Simulation summary

compound, space group, method, remark, energy of formation [eV/atom]
VWTiRu, F-43m, LDA, -, -0.16
InGa2PSb2, No. 119, PET-OMat-S (machine-learned potential), -, -0.13
lead mercury tin telluride (Pb2HgSnTe4), No. 160, HSE06, doubtful: it includes the strain energy of another functional's geometry, -0.29
Hf3TiBi2P2, P3m1, HSE06, -, -0.92
CaMgS2, P4/mmm, PBEsol, -, -1.79
NbHf2SiC4, No. 156, MACE-MPA-0 (machine-learned potential), -, -0.09
LaAuNiZn intermetallic, No. 160, HSE06, -, -0.49
Co2HfSi2, I4/mmm, HSE06, -, -0.62
Li2PbGeCl6, No. 146, LDA, -, -1.71
Cs2NaInBr6, Fm-3m, r²SCAN, -, -1.75
magnesium zinc oxide (MgZn2O3), No. 9, PBEsol, -, -1.86
VTaCB, No. 187, MACE-MPA-0 (machine-learned potential), -, -0.15
CuAg3In intermetallic, No. 8, r²SCAN+D4, -, 0.02
Zr3Mo2 intermetallic, No. 166, SevenNet-0 (machine-learned potential), -, -0.08
SrB2C2, No. 140, SG4, -, -0.26
ordered Hg0.8Zn0.2Se0.8Te0.2, No. 44, r²SCAN, -, -0.33
CaCu2GeSi, No. 107, OFR2, doubtful: it includes the strain energy of another functional's geometry, -0.41
LiSrAs, P-6m2, RPA@r²SCAN, -, -1.09
ZrVRu2 intermetallic, No. 123, r²SCAN, -, -0.41
ZrWGe2Si2, P4mm, MS-PBEl, -, -0.26
ZnIn2SiO6, No. 146, rVV10, doubtful: it includes the strain energy of another functional's geometry, -1.92
rubidium yttrium bismuth telluride (Rb2YBiTe4), No. 10, PET-OMat-S (machine-learned potential), -, -1.01
hafnium tungsten nitride (HfWN2), No. 187, LDA, doubtful: it includes the strain energy of another functional's geometry, -1.36
lithium lutetium bismuth telluride (Li2LuBiTe4), No. 10, PBEsol, -, -0.87